First-principles data

Compound & Symmetry & System & Method & Remark & Result \\
\hline
the gas-phase reaction YEtCl2 → YCl2 + Et & - & - & r2SCAN-D4//PBE0-D3(BJ) & not checked against measurements & enthalpy of bond dissociation at 298 K 256.1 kJ/mol \\
gallium nitride GaN & - & Ni$_{\mathrm{Ga}}$, charge 0, spin 3/2, about C3v symmetry, nucleus: Ga with 4 N at 1.94 to 1.95 Å, 3.18 Å from the atom with the most spin, mean of 6 alike & r2SCAN on HSE06 geometries & - & e²qQ/h for ⁶⁹Ga -1.81 MHz; atomic spin population (Voronoi partitioning) 0.005 electrons \\
low-density non-crystalline InGaZnO$_{4}$ (mass density 5.53 g/cm³) & - & O atom (bonded to 2 In and 1 Ga at 1.89 to 2.16 Å), quenched structure 6, no defects & LAK on r2SCAN geometries & such values missed their lab check; a learned potential made the glass & C_Q(¹⁷O) 4.64 MHz \\
rhodium silicide RhSi & #62 & off-center O on the Rh site & r2SCAN meta-GGA & - & ΔV$_{rel}$, 192-site supercell 0.2 Å³; nearest defect atom–Si distance 1.73 Å; off-center displacement of the O defect atom 1.20 Å; Q$_{Bader}$(O), defect atom -1.79 e \\
Mo on W's site in amorphous W2N & - & mean over sites & RPBE on r2SCAN geometries & not checked against measurements; a learned potential made the glass; sites were chosen for an easy hop of the host's atom & defect-pair binding energy with a neighbouring V_W (positive: attractive, negative: repulsive) 0.03 eV; energy barrier for hopping into an adjacent W vacancy 1.38 eV; vacancy-mechanism activation energy referenced to W self-diffusion, ΔE$_{m}$ − E$_{b}$ with E$_{b}$ positive for attraction -0.25 eV \\
single sodium adatom on suspended monolayer GaS without defects & - & adsorption minimum, periodically repeated 64-atom sheet & r2SCAN+rVV10 & the spin state depends on the k-mesh & HOMO energy referenced to vacuum at the atom-bearing face -2.83 eV; lowest unoccupied level relative to vacuum on the atom side -2.73 eV \\
gaseous CH3NHC(CH2)CHC(CH3)NCH3 & - & - & ωB97M-V//ωB97X-D3(BJ) & not checked against measurements & AEA 1.28 eV \\
monoclinic HfO$_{2}$ & - & Ir$_{\mathrm{Hf}}$, M$_{tot}$ = 1 μ_B at q = -4, M$_{tot}$ = 0 μ_B at q = -5, metastable state at q = -4 & r2SCAN meta-GGA & it has rearranged away from the named sites; one charge is never the lowest (negative U); such energies were too low in their lab check & E$_{opt}$ (vertical), electron photoionization to the conduction band from charge -5 2.00 eV \\
gas-phase dissociative ionization e⁻ + HfCl2(NMe2)2 → HfCl(NMe2)2 + Cl⁺ + 2 e⁻ & - & - & PBE0-D3(BJ)//ωB97X-D3(BJ) & not checked against measurements & 0 K thermochemical threshold energy 18.38 eV \\
polar orthorhombic (Pca21) ZrO2 with Si on 6.25% of the cation sites & - & clamped to the polar phase's (111) plane at -2% biaxial strain, in its own lowest orientation, one quasi-random Zr30Si2O64 cell & HSE06 on r2SCAN+rVV10 geometries & not checked against measurements; the polar phase is strongly distorted; the best-oriented polar phase is strongly distorted & HOMO offset relative to the polar Pca2_1 film, with levels aligned at the anions 0.00 eV; anion-aligned conduction band edge, with the polar Pca21 film's conduction band edge as zero 0.00 eV \\
gas-phase reaction SnMe3(NEtMe) → SnHMe3 + MeN=CHMe & - & - & ωB97M(2)//PBE0-D3(BJ) & not checked against measurements & ΔH$_{rxn}$ at 298 K 73.6 kJ/mol \\
the gas-phase dissociative electron attachment e⁻ + SO2Cl2 → SO2Cl + Cl⁻ & - & - & B2GP-PLYP-D3(BJ)//ωB97X-D3(BJ) & not checked against measurements & 0 K thermochemical threshold energy -1.07 eV \\
S substituting for Ir at the Σ3 (112)[1-10] symmetric tilt grain boundary in CsCl-type IrAl & - & substituting for Ir 0.8 Å from the boundary plane, one solute atom per 0.88 nm² & r2SCAN meta-GGA & not checked against measurements & segregation energy from substitutional solution in the IrAl bulk (negative when the solute is bound) -1.40 eV \\
Mg+Hf co-substituted rocksalt GaN (cation-site fractions: 12.5% Mg, 12.5% Hf) & - & 0 GPa, Ga$_{36}$Mg$_{6}$Hf$_{6}$N$_{48}$ quasirandom supercell, single configuration & r2SCAN+rVV10 & - & Q$_{Bader}$(Ga), mean 1.73 e; Q$_{Bader}$(Hf), mean 2.43 e; Q$_{Bader}$(Mg), mean 1.72 e; Q$_{Bader}$(N), mean -1.81 e \\
bare TiN(100) & - & reaction MoCl5 → MoCl4* + Cl* at a full inhibitor layer of hexanethiol (bound by HexSH → C6H13S* + ½ H2; 5.6 per nm²), 1.78 nm² cell, gas at 10 Pa & transition-state theory on r2SCAN+rVV10 & not checked against measurements; from a constrained structure, not a true saddle; other bonds change too; the adsorbed precursor is ionized, so this holds only at about one per cell; the inhibitors move aside, over an unknown barrier; the product can fall back, so it assumes a further step that takes 1 s; the top may be a constrained point on the way into the layer; with estimated vibrations & log₁₀ of the net reaction rate per surface site (s⁻¹) at 250 °C, side reactions ignored -21.7; log₁₀ of the net reaction rate per surface site (s⁻¹) at 400 °C, side reactions ignored -17.1; log₁₀ of the net reaction rate per surface site (s⁻¹) at 550 °C, side reactions ignored -15.1 \\
amorphous SiO2 with 4.1 Si-CH3 per nm² & - & Cl atom (bonded to Si of the surface) of reacted HfCl4 (split into Cl3Hf (on O) and Cl (on Si)), coverage 0.69 per nm² & r2SCAN ΔSCF on r2SCAN+rVV10 geometries & its lab check passed, but had no case like this; one small patch, and a learned potential made the glass; other products may be lower & Cl 2p3/2 XPS peak position on a binding-energy scale zeroed at the adsorbate-free surface's vacuum level and calibrated with one measured line 204.70 eV \\